Calculated properties

DFT-HSE06 run on intermetallic Y3RhGa3Sn2, (10-10) slab, thickness ≈ 12 Å, indices referred to the ordered cell, Si substituted for the outermost Sn finished: calculated band gap = 0.0 eV